We ran r2SCAN on NiV₉O₁₅ (P1̄, No. 2) (remark: the magnetic order is undecided) and found that its magnetic moment is 0.60 μ_B/atom.
We ran r2SCAN on CaYAlO4 (I4mm) and found that its magnetic moment is 0.00 μ_B/atom.
When Th6Mn23-type Zr₆Fe₂₃ (Fm3̄m, No. 225) is calculated with r2SCAN, the magnetic moment is 1.74 μ_B/atom.
When orthorhombic GdFeO₃ is calculated with r2SCAN (remark: the magnetic order is undecided), the magnetic moment is 0.00 μ_B/atom. In experiments on it, the saturation moment per atom is 0.0098 μB (orthoferrite, in a saturating field, weak ferromagnetic moment of canted antiferromagnet).
When Ba₃CoO₅ (I4/mcm, No. 140) is calculated with r²SCAN+U, the magnetic moment is 0.00 μ_B/atom.
When SnGeTe2 (R-3m) is calculated with r²SCAN+rVV10, the magnetic moment is 0.00 μ_B/atom.
When CaW₃O₉ (P2₁/m, No. 11) is calculated with r2SCAN, the magnetic moment is 0.00 μ_B/atom.
We ran r²SCAN+rVV10 on Ni2GaGe (P21/m) and found that its magnetic moment is 0.00 μ_B/atom.
We ran r²SCAN+U on LiV₄O₁₀ (Pmn2₁, No. 31) and found that its magnetic moment is 0.00 μ_B/atom.
We ran r2SCAN on half-Heusler ZrPdSn and found that its magnetic moment is 0.00 μ_B/atom.
When Mn₂Pd₅Zn (Pbam, No. 55) is calculated with r2SCAN, the magnetic moment is 1.12 μ_B/atom.
We ran r2SCAN on PrNiHg (Cmcm) (remark: 4f moments left out) and found that its magnetic moment is 0.00 μ_B/atom.
When Fe₁₃Ga₃ (Pm3̄m, No. 221) is calculated with r2SCAN, the magnetic moment is 2.08 μ_B/atom.
We ran r2SCAN on K₂TiS₃ (C2/c, No. 15) and found that its magnetic moment is 0.00 μ_B/atom.
When BaCu4S3 (Pnma) is calculated with r2SCAN, the magnetic moment is 0.00 μ_B/atom.
We ran r2SCAN on beta-BaHf(PO₄)₂ and found that its magnetic moment is 0.00 μ_B/atom.
When Na₆CeO₅ (I4mm, No. 107) is calculated with r2SCAN, the magnetic moment is 0.00 μ_B/atom.
When Ba₂NF (R3̄m, No. 166) is calculated with r²SCANh, the magnetic moment is 0.00 μ_B/atom.
We ran r2SCAN on SiF₄ (I4̄3m, No. 217) and found that its magnetic moment is 0.00 μ_B/atom.
When wurtzite AlN (P63mc) is calculated with r²SCAN+rVV10, the magnetic moment is 0.00 μ_B/atom.
We ran r2SCAN on Fe4Zn5 (I4/mmm) and found that its magnetic moment is 1.17 μ_B/atom.
We ran r2SCAN on AuBe5-type ZrNi₅ (F4̄3m, No. 216) and found that its magnetic moment is 0.26 μ_B/atom.
When Pd3Cu5 (Im-3m) is calculated with r2SCAN, the magnetic moment is 0.00 μ_B/atom.
We ran r2SCAN on RuSe2 (Pa-3) and found that its magnetic moment is 0.00 μ_B/atom.
We ran r2SCAN on La₄IrO₇ (C2/m, No. 12) (remark: the magnetic order is undecided) and found that its magnetic moment is 0.03 μ_B/atom.
When cristobalite-type BPO4 (I-4) is calculated with r2SCAN, the magnetic moment is 0.00 μ_B/atom.
We ran r2SCAN on Fe₃Al₂ (R3̄m, No. 166) and found that its magnetic moment is 1.26 μ_B/atom.
We ran PBE0 on CuCrS2 (R3m) and found that its magnetic moment is 0.00 μ_B/atom.
When LiFeP (P4/nmm, No. 129) is calculated with r2SCAN, the magnetic moment is 0.00 μ_B/atom.
We ran r2SCAN on ordered Ba₀.₇₅Sr₀.₂₅O (Amm2, No. 38) and found that its magnetic moment is 0.00 μ_B/atom.
We ran r2SCAN on Heusler Co₂TaGa and found that its magnetic moment is 0.50 μ_B/atom.
We ran r²SCAN+rVV10 on anti-Ruddlesden-Popper Ca₄Sb₂O (I4/mmm, No. 139) and found that its magnetic moment is 0.00 μ_B/atom.